Compound, System, Functional, Remark, Result
amorphous InZnO_x (In/Zn = 2/1), "O atom (neighbours Zn at 2.03 Å (which has 4 O), Zn at 2.08 Å (4 O), In at 2.09 Å (5 O), In at 2.17 Å (5 O); 3.36 Å from the defect) at an O vacancy (charge +2; the missing O was bonded to 3 In; nearest metals In at 2.0 Å, In at 2.3 Å, Zn at 3.3 Å, In at 3.3 Å and In at 3.6 Å), spectrum broadened by 1 eV, photon energies calibrated using the experimental ZnO peak", r2SCAN with a full core hole, not checked against measurements; a learned potential made the glass; the structure isn't a minimum in HSE06; includes a lasting rearrangement of the glass, O K-edge XAS peak cross-section (1st of 5 peaks) 0.94 Mb; absolute height of the 2nd of 5 peaks in the oxygen K-edge absorption spectrum 0.76 Mb; O K-edge absorption cross section at the 3rd of 5 peaks 0.72 Mb; absolute height of the 4th of 5 oxygen K-edge XAS peaks 0.39 Mb; absolute height of the 5th of 5 oxygen K-edge XAS peaks 0.40 Mb
anatase TiO2, "Ni at the Ti position, charge +2, spin 1, about C2 symmetry, nucleus: O with 1 Ni at 1.84 Å and 2 Ti at 1.98 to 1.99 Å, 2.59 Å from the atom with the most spin, mean of 2 alike", r2SCAN on HSE06 geometries, "a lower, rearranged state exists; in a test radical the isotropic part was over 25% off the all-electron value", isotropic part of the ¹⁷O hyperfine tensor -0.39 MHz; electron–nuclear dipolar coupling constant T for ¹⁷O (A∥ = A_iso + 2T) -3.23 MHz
monoclinic Ga2O3, "Sn at the Ga position neighboring Li at the Ga position, charge +1, spin 1, on the Ga site with 4 O at a mean 1.84 Å and the Ga site with 6 O at a mean 2.00 Å, about Cs symmetry, nucleus: O with 3 Ga at 1.85 to 1.96 Å, 2.51 Å from the atom with the most spin, mean of 2 alike", DD-PBE0 on HSE06 geometries, -, isotropic part of the ¹⁷O hyperfine tensor -15.2 MHz; electron–nuclear dipolar coupling constant T for ¹⁷O (A∥ = A_iso + 2T) -9.76 MHz; nuclear quadrupole coupling constant of ¹⁷O 3.88 MHz; spin-up minus spin-down electron count in the atom's Voronoi cell 0.108 electrons
interstitial oxygen in a stack of amorphous Al2O3 sandwiched between Ru(0001) electrodes, "at interface 1, 3.6 Å from the electrode's outer plane, in amorphous Al2O3, 10.5×10¹³ per cm²", HSE, one site in one model; the defect moves or rebonds away from this site; includes a wider rearrangement of the stack; run without spin; only one void was searched; not checked against measurements, formation energy with the electron reservoir at the electrode Fermi level and O2 molecules as the atomic reservoir -3.08 eV
V_O–H complex near the m-HfO2(001)/a-SiO2 interface, "located in the monoclinic-phase HfO2, 5.9 Å off interface #1", r²SCAN, one site in one model; a metastable level in HSE06; includes a wider rearrangement of the stack; its depth differs with its charge; the same calculation in HSE06 missed its lab check, defect level (0/-1) measured from the valence band edge of monoclinic HfO2 4.37 eV
K single atom on defective free-standing 1H-MoSe2 monolayer with a seven-atom vacancy (1 Mo + its 6 Se neighbours), "as adsorbed, periodic sheet model with 74 atoms", HSE06+rVV10 on r2SCAN+rVV10 geometries, -, "highest occupied molecular orbital (HOMO) energy with respect to the vacuum on the atom's side of the sheet -5.40 eV; bottom empty electronic level, measured from the vacuum level on the side where the atom sits -4.93 eV"
H2O(ads) → OH(ads) + H(ads) on Me-amd-precovered (2.5 nm⁻²) Ir(111), "1.61 nm² cell, Me-amd: N,N'-dimethylacetamidinate", harmonic transition-state theory on RPBE//rev-vdW-DF2, -, "log10(kf/s⁻¹) at 200 °C 0.7; log10(kf/s⁻¹) at 300 °C 2.5; log10(kf/s⁻¹) at 400 °C 3.8; common logarithm of the rate constant of the back reaction in s⁻¹ per site, at 300 °C and unit coverages 8.7; log10 of the unblocked reaction probability per gas-surface encounter at 300 °C (no blocking by the layer) -8.7"
monoclinic ZrO2, "Os at the Zr position, charge -3, spin 1/2, about C1 symmetry, nucleus: Zr with 7 O at 2.05 to 2.36 Å, 3.65 Å from the atom with the most spin", DD-PBE0 on HSE06 geometries, not checked against measurements; this charge is never the stable one, ⁹¹Zr nuclear quadrupole coupling constant (NQCC) 29.6 MHz
Ge3≡Ge• dangling bond near the HfO2/Ge(001) interface, "0.7 Å into the Ge from interface 2, the lower (001) face of Ge against HfO2, total charge 0, reaction: Ge-H → bare Ge + H on a nearby anion", HSE06 + transition-state theory with a kT/h prefactor, one path at one site in one model; not checked against measurements, "log10 kf (kf in s⁻¹, ZPE-corrected) at 125 °C 4.6; log10 kf (kf in s⁻¹, ZPE-corrected) at 400 °C 8.2; log10 of the backward rate constant in s⁻¹, including ZPE correction, at 125 °C -3.7; log10 of the backward rate constant in s⁻¹, including ZPE correction, at 400 °C 3.3"
non-crystalline La2O3, "reaction La-O + HBr → La-Br + H-O of one molecule with one La-O bond, at one representative 2.46 Å La–O bond, attacked La coordinated by 7 O, leaving O by 4 La at 104°, 106° and 135° to that bond", r2SCAN on r2SCAN+rVV10 geometries, the same calculation in r2SCAN+rVV10 missed its lab check on reaction energies; a learned potential made the glass; other bonds change too; the search is unsure in glasses with a metal; the molecule falls apart with no barrier; the attacked bond doesn't fully break; includes a lasting rearrangement of the glass, reaction energy relative to the gas-phase molecule and the pristine glass (negative = exothermic) -0.83 eV
cleavage of N2O* into NO* and N* on the (0001) face of ruthenium predosed with 1.9 chd per square nanometre, "1.59 nm² cell, chd: 1,3-cyclohexadiene", rev-vdW-DF2, this method missed its lab check on clean surfaces' barriers; the clean surface's value is doubtful; the clean surface's cell may differ in width, "ETS(covered) − ETS(clean), both relative to the gas phase -0.22 eV"
"V_O defect in amorphous In-Ga-Zn oxide, In/Ga/Zn = 1/1/2", mean value over the sites, HISS + transition-state theory with r2SCAN prefactors, "a learned potential made the glass; not checked against measurements; leaves out hops that are too fast for the theory, which lowers the mean", "log₁₀ Γv (Γv in s⁻¹), minimum-barrier vacancy hop, charge +2, T = 400 °C 7.6"